formula  symmetry  system  method  remark  result
a-In-Zn-O (cation ratio In:Zn = 5:1)  -  Zn atom (bonded to 4 O; 3.11 Å from the defect) at an O vacancy holding one H (charge +1; as H on metal; the missing O was bonded to 3 In; nearest metals In at 2.0 Å, In at 2.0 Å, In at 2.2 Å, Zn at 3.3 Å and In at 3.6 Å)  r2SCAN  such values missed their lab check; a learned potential made the glass  ⁶⁷Zn quadrupolar coupling constant C_Q 13.1 MHz; EFG asymmetry parameter η 0.80
β-Si3N4  P63/m  Hf_{Si}–P_{Si} complex, charge +1, atom: N with 1 P at 1.60 Å, 1 Si at 1.73 Å and 1 Hf at 2.04 Å, 1.6 Å from the defect  HSE06 ΔSCF on r²SCAN geometries  such values missed their lab check  nitrogen 1s core-electron binding energy minus its value at the same site in the defect-free lattice 0.71 eV; ΔEB(N 1s) relative to the perfect-crystal N site average 0.40 eV
rutile SnO2  P42/mnm  Ga_{Sn}–In_{Sn} complex, charge -1, spin 1/2, about Cs symmetry, nucleus: In with 6 O at 2.11 to 2.28 Å, part of the defect, 2.28 Å from the atom with the most spin  DD-PBE0 on HSE06 geometries  the isotropic part lacks core polarization  Fermi contact hyperfine parameter a of ¹¹⁵In -53.6 MHz; ¹¹⁵In dipolar hyperfine coupling T (A∥ = A_iso + 2T) -2.02 MHz
pristine RuO2(110)  -  ordered monolayer of the alcohol C8H18O (R-OH → RO* + H*, R = octyl, H* on a surface anion), 2-molecule cell, 5.1 molecules/nm²  rev-vdW-DF2  this kind of calculation missed its lab check; r2SCAN+rVV10's magnetism here may be an artefact; protons moved, so the layer isn't quite the equation's product; without spin, though the layer may be magnetic  SAM thickness (uncoated surface's top atom to molecules' top atom, H atoms excluded) 10.0 angstrom
InGaZnO4 (R3m) with Re on 11.1% of the Zn sites (1.4×10²¹ cm⁻³)  -  crystal with Ga and Zn in separate layers, periodic array of neutral dopants, at the undoped r2SCAN lattice, site symmetry 1, no spin-orbit coupling  TASK on r²SCAN geometries  not checked against measurements; another form is close in energy, and other methods may prefer it  average energy of the spin-minority Re d-derived level within the conduction band, referenced to the valence-band maximum 5.18 eV; E − EV at the bottom of the minority-spin Re d conduction-band level 4.75 eV; E_top(Re d, minority spin, in CB) − E_VBM 5.86 eV; occupied fraction of the Re d-derived minority-spin level inside the conduction band 0.0 %; on-site Re contribution to the minority-channel Re d state in the conduction band 65 %
α-cristobalite SiO2(101) with 4.9 single silanols per nm²  -  band of the Si-O stretch of OH bonded to Si (mixed with the motion of the slab's own bonds; bend of OH bonded to Si; the higher in wavenumber of 2 such; 4 modes per cell) at the reacting site after the step O-H* + MoCl5 → O-MoCl4* + HCl, 1.6 nm² cell  rev-vdW-DF2  not checked against measurements; the product may have lower forms  infrared band strength per cell for out-of-plane polarisation 150 km/mol
ordered Ga0.75Al0.25P  P-43m  point defect Pd_{Ga}, chemically ordered alloy  r2SCAN  -  d_min(Pd–P), q = -2 2.35 angstrom; Pd off-site displacement, q = -2 0.02 angstrom; d_min(Pd–P), q = -3 2.33 angstrom; Pd off-site displacement, q = -3 0.02 angstrom
diamond (C)  -  Si_{C}–V_{C} complex, -1 charge state, S = 1/2, approximate C2h symmetry  PBEsol on HSE06 geometries  -  net spin magnetization summed over all C sites 0.96 electrons; net spin magnetization summed over all Si sites 0.04 electrons
amorphous In-Ga-Zn-O (In:Ga:Zn = 4:1:1)  -  In atom (neighbours O at 2.07, 2.15, 2.18 and 2.19 Å; H at 1.82 Å; nearest metal Zn at 2.88 Å; 1.82 Å from the defect) at an O vacancy holding one H (charge -1; as H on metal; the missing O was bonded to 3 In; nearest metals In at 1.4 Å, In at 2.2 Å, In at 2.6 Å, In at 3.6 Å and Ga at 3.8 Å)  LAK on r²SCAN geometries  such values missed their lab check, which had only other elements; a learned potential made the glass; metals trap two of the electrons, and in HSE06 such forms are almost never as stable as charge +1; includes a lasting rearrangement of the glass  indium-115 quadrupolar coupling C_Q 343 MHz; EFG asymmetry parameter η 0.27
GaAs  -  point defect Mo_{i}, total magnetic moment 1 μB for q = +1 and 0 μB for q = 0  HSE06  -  donor level (+1/0) above Ev 0.86 eV; donor level (+1/0) below Ec 0.49 eV
step cyclo[CH(SiCl2)CHCHCHCH]* → cyclo[CH(SiCl)CHCHCHCH]* + Cl* on silicon-terminated C49-TiSi2(021) (axes a < c < b)  -  -  RPBE//rev-vdW-DF2  not checked against measurements  surface reaction energy ΔE, each adsorbate in its own cell -0.53 eV
α-In2Se3-type monolayer of In2Se2Te (Se-In-Se-In-Te from the bottom)  -  ref. polar phase with the 4-coordinated metal on the bottom, AbCaB stacking with both metals 6-coordinated and the central anion centred, fully relaxed lattice  LDA  not checked against measurements; rough, as the gap is nearly or fully closed; the gap closes away from the polar form, so it's sensitive to the k-mesh  energy relative to the polar phase 24.07 meV per 5-atom cell
Nb2N  P-31m  vacancy-mediated migration of zirconium, on the Nb sublattice, in a pair with one Nb vacancy  r2SCAN  this method missed its lab check  activation energy of diffusion at a fixed vacancy concentration 3.10 eV
MgO  -  Ga_{Mg}–Ti_{Mg} complex, charge 0, spin 1/2, about C2v symmetry, nucleus: O with 5 Mg at 2.09 to 2.13 Å and 1 Ti at 2.34 Å, 2.34 Å from the atom with the most spin, mean of 2 alike  PBEsol on HSE06 geometries  this charge is never the stable one  isotropic ¹⁷O HFCC 0.80 MHz; ¹⁷O anisotropic hfi parameter (A∥ − a)/2 -0.70 MHz; e²qQ/h for ¹⁷O -0.89 MHz; spin-up minus spin-down electron count in the atom's Voronoi cell 0.006 electrons
galena (PbS)  -  point defect Sb_{S}  HSE06  this method missed its lab check  highest stable charge state 0.00 e; lowest stable charge state q -1 e
one Cl atom replacing one O atom in a-InGaZnO4  -  EF at CBM, vs. ½Cl2 and ½O2, original O-site coordination: 1 Ga (1.83 Å) + 2 Zn (1.93, 1.96 Å)  r2SCAN  a learned potential made the glass; not checked against measurements; one site in one model; includes a lasting rearrangement of the glass  E^f (q = +1) -0.22 eV
TaIr  Pmma  (101) surface orientation, in-plane transport direction orthogonal to [010], no grain boundaries, purely diffuse surface scattering  PBEsol + a Boltzmann size-effect model  not checked against measurements; its bulk resistivity comes from a calculation that missed its lab check; the lattice has imaginary phonons at 295 K in one or more functionals  resistivity of a 5 nm wide square wire at 295 K 64.0 μΩ cm; resistivity of a 10 nm wide square wire at 295 K 53.3 μΩ cm; resistivity of a 20 nm wide square wire at 295 K 48.0 μΩ cm
ZrSSe(S-Zr-Se)/SnSe2, halfway between AbC AbC and AbC BcA, ZrSSe on top and its atoms listed from the bottom  -  anion positions in capital letters, lowest plane first, strained to remove the lattice mismatch  optB86b-vdW  not checked against measurements  potential step ΔV (upper minus lower vacuum) -61.5 mV
InSb  F-43m  pure shear stress on the (111) plane in the [11-2] direction  r2SCAN  -  volume strain εV under 21% applied shear strain -1.2 %; volume strain εV under 24.5% applied shear strain -1.7 %; volume strain εV under 28% applied shear strain -2.3 %; volume strain εV under 31.5% applied shear strain -3.1 %; volume strain εV under 35% applied shear strain -4.0 %; volume strain εV under 38.5% applied shear strain -5.0 %
gaseous Ga(NEt2)  -  name: (diethylamido)gallium  binary-encounter-Bethe (BEB) theory on G0W0 levels//ωB97X-D3(BJ)  not checked against measurements  70 eV total electron ionisation (EI) cross-section 17.9 Å²; 100 eV total electron ionisation (EI) cross-section 17.3 Å²; 200 eV total electron ionisation (EI) cross-section 13.8 Å²; 500 eV total electron ionisation (EI) cross-section 8.32 Å²; 1000 eV total electron ionisation (EI) cross-section 5.14 Å²
HCOOH* + Br* → HCOO* + HBr* on Mo(321) (6.3 Br/nm² precoverage)  -  1.11 nm² surface supercell  rev-vdW-DF2  this method missed its lab check on clean surfaces' barriers; the layer rearranges into a higher form than its reference, and a lower one may exist; it binds differently on the clean surface  transition-state energy relative to that on the clean surface, both referenced to the gas phase 1.53 eV
clean Si(001)-2×1, strained by +3.0% in its plane  -  neutral C atom on Si's site, 2.51 nm² surface cell  RPBE//r²SCAN+rVV10  r2SCAN+rVV10 missed its lab check; a bare dimer is flat rather than buckled in some state; on this stretched face a flat dimer may be lower  layer-9-to-layer-6 segregation energy, negative for favourable segregation -0.05 eV
gaseous NbCl5(PMe3)  -  name: pentachloro(trimethylphosphine)niobium  ωB97M-V//ωB97X-D3(BJ)  -  Cl 3p contribution to the orbital from which the electron is removed in vertical ionisation 38 %; P 3p contribution to the orbital from which the electron is removed in vertical ionisation 35 %; C 2p contribution to the orbital from which the electron is removed in vertical ionisation 8 %; Nb 4d contribution to the orbital from which the electron is removed in vertical ionisation 6 %; P 3s contribution to the orbital from which the electron is removed in vertical ionisation 6 %; H 1s contribution to the orbital from which the electron is removed in vertical ionisation 5 %
Ga2O3 with an amorphous structure  -  O atom (bonded to 3 Ga; 3.39 Å from the defect) at an O vacancy holding one H (charge -1; as H on metal; the missing O was bonded to 3 Ga; nearest metals Ga at 1.4 Å, Ga at 1.7 Å, Ga at 2.1 Å, Ga at 3.1 Å and Ga at 3.5 Å)  r2SCAN  not checked against measurements; a learned potential made the glass; metals trap two of the electrons; without the cell's charged background, about 0.2 eV higher per unit of positive charge; with the core hole its sign may differ  initial-state O 1s binding energy relative to the average for oxygen in the defect-free film -0.81 eV; O 1s binding energy shift in the initial-state approximation, relative to the same atom without the defect -0.03 eV